First-principles data

Crystal  Space group  System  Functional  Remark  Result
a-Al2O3 with a surface OH coverage of 7.2 per nm²  -  reaction O-[C4H12NSi]* + Hf(NMe2)4 → O-Hf(NMe2)3* + [C4H12NSi]NMe2 (Hf(NMe2)4 = tetrakis(dimethylamido)hafnium) at a full inhibitor layer of bis(dimethylamino)dimethylsilane (bound by SiMe2(NMe2)2 + H* → SiC4H12N* + C2H7N; 1.8 per nm²), less one molecule per cell,, 1.11 nm² slab cell, gas phase at 10 Pa  transition-state theory on r²SCAN+rVV10  not checked against measurements; crowded by its periodic images; from a constrained structure, not a true saddle; one patch of a glass that a learned potential made; the slab has a lower form; with estimated vibrations  log10 of the attempt frequency for reaction from the adsorbed state in s⁻¹ at 250 °C 13.1; log10 of the surface reaction rate constant relative to the adsorbed state, k in s⁻¹, T = 250 °C -1.8
InGaZnO4  P2/m  N in an interstitial position, Ga and Zn ordered in rows, charge +2, spin 1/2, about Cs symmetry, nucleus: O with 1 N at 1.36 Å and 1 Ga at 1.95 Å, 1.36 Å from the atom with the most spin  DD-PBE0 on HSE06 geometries  -  ¹⁷O hyperfine coupling (Axx + Ayy + Azz)/3 -15.4 MHz; anisotropic ¹⁷O hyperfine coupling constant b (A∥ = a + 2b) -22.1 MHz; ¹⁷O quadrupole coupling constant -11.4 MHz; atomic spin population (Voronoi partitioning) 0.113 electrons
gaseous SnF3Cl  -  name: chlorotrifluorotin  ωB97X-D3(BJ)  -  central atom–ligand distance d(Sn–F) 1.884 Å; Sn–Cl distance 2.253 Å; min ∠Cl-Sn-F 111 deg; max. bond angle Cl-Sn-F 112 deg; F–Sn–F angle 107 deg
adlayer of cymene on Ru(0001)  -  1.59 nm² cell, cymene: p-cymene  optB88-vdW//rev-vdW-DF2  not checked against measurements; a forced packing, past saturation  adsorption energy per adsorbate averaged over the adlayer, 2.5 per square nanometre, negative if bound -1.23 eV
CCC adsorbed on Ni(111)  -  -  r²SCAN+rVV10//rev-vdW-DF2  the same calculation in rev-vdW-DF2 missed its lab check  energy of formation from CH4(g) and H2(g) 5.83 eV
gas-phase dissociation Al(OMe)3⁺ (rearranged) → Al(OMe)2 + OCH3⁺ (rearranged)  -  -  ωB97M-V//ωB97X-D3(BJ)  not checked against measurements  dissociation energy D_0 3.09 eV
reaction CF3C(O)2CHC(CF3)O* → hfac* + O* on Cu(111)  -  hfac: hexafluoroacetylacetonate  rev-vdW-DF2  -  C-O bond length in the transition state (breaking bond) 1.83 Å; modulus of the imaginary harmonic frequency of the transition structure on a rigid slab 296 cm-1; net Bader charge of the adsorbate at the transition state -1.85 e; zero-point energy correction to the forward activation energy -0.04 eV
formation of the ZrCl2⁺/I⁻ ion pair in electron collisions with free ZrCl2I molecules  -  -  CCSD(T)//ωB97X-D3(BJ)  not checked against measurements  0 K thermochemical limit for the reaction 8.09 eV